Simulation summary

## Na2BaMgP2O8 (P-3), N substituting for O (5-fold site), 1 in 24
PBEsol results
computed max. energy gap near E_F: 3.974 eV
computed E_gap (HOMO-LUMO): 0.000 eV

## ordered In0.5Al0.5S (Ima2)
HSEsol results
computed max. energy gap near E_F: 1.708 eV
computed E_gap (HOMO-LUMO): 1.708 eV

## Zn8SeTe7 (Cm), neutral Te vacancy (site 2 of 5), 32-atom cell
GW (G₀W₀@r²SCAN) results
computed max. energy gap near E_F: 1.964 eV
computed E_gap (HOMO-LUMO): 1.964 eV

## B3N2P (C222), neutral vacancy on the N sublattice (site 3 of 3), 24-atom cell
HSE06 results
remark: doubtful
computed max. energy gap near E_F: 0.681 eV